DFT results

crystal & symmetry & method & result \\
\hline
tetragonal Na₂ZnSnS₄ & - & r2SCAN & high-frequency dielectric constant 4.33; minimum optical phonon frequency at q = 0 89 1/cm; highest optical phonon frequency for q → 0 including the nonanalytic term 382 1/cm; average frequency of the IR-active modes 191 1/cm \\
NaSb(PO₄)₂ & R-3 & r2SCAN & total magnetic moment per atom 0.0 μB/atom \\